DFT results

OH/H-terminated Si(100)-(2×1) (one of each per dimer, all OH on the same side of the dimer row), B atom (in BCl2; bonded to 2 Cl, and to O of the surface) of reacted BCl3 (split into BCl2HO (with OH from the slab, with no bond to the surface) and Cl (on Si)), adsorbed at a surface density of 0.85 × 10¹⁴ per cm² | r²SCAN ΔSCF on r²SCAN+rVV10 geometries (remark: not checked against measurements; other products may be lower) | boron 1s core-electron binding energy shift (ΔCEBE) from B bonded to 3 Cl in gaseous BCl₃ -2.49 eV | B 1s CLS in the initial-state approximation, relative to B bonded to 3 Cl in an isolated BCl₃ molecule -1.67 eV | B 1s BE shift due to final-state effects, referenced to B with 3 bonded Cl neighbors in BCl₃ vapor -0.82 eV
cubic boron nitride, boron vacancy adjacent to a carbon substitutional on nitrogen, charge -2, atom: B with 1 C at 1.55 Å and 3 N at 1.55 to 1.61 Å, 1.6 Å from the defect | HSE06 ΔSCF on r²SCAN geometries (remark: such values missed their lab check, which had only other elements) | binding-energy shift of the B 1s photoemission peak from its position in the defect-free material -2.01 eV
low quartz (silica), sulfur substitutional on oxygen adjacent to a boron substitutional on silicon, charge -1, atom: B with 3 O at 1.44 Å and 1 S at 2.02 Å, part of the defect | r²SCAN ΔSCF (remark: such values missed their lab check, which had only other elements) | B 1s binding energy minus that of boron substituting for silicon in charge state -1 -0.45 eV | B 1s initial-state CLS vs. B_Si (q = -1) 0.13 eV | final-state relaxation contribution to the B 1s BE shift (reference: B on the Si sublattice at charge -1) -0.58 eV